## LaNiC2 (Amm2, orthorhombic)
DFT (PBEsol) results
mass per unit volume: 6.82 g cm⁻³
N(EF): 0.54 per eV per atom

## CsTh2TeSe2 (P-3m1)
r2SCAN meta-GGA results
mass per unit volume: 7.27 g cm⁻³
energy relative to competing phases: 76 meV/atom
E_coh: 4.91 eV/atom
N(EF): 0.43 per eV per atom

## CaMg(O2)2 (C2, monoclinic)
r2SCAN meta-GGA results
mass per unit volume: 3.28 g cm⁻³
energy relative to competing phases: 183 meV/atom
E_coh: 4.42 eV/atom

## NiPt17S36 (P-1, triclinic)
HSE06+D3 results
mass per unit volume: 7.76 g cm⁻³
energy relative to competing phases: 32 meV/atom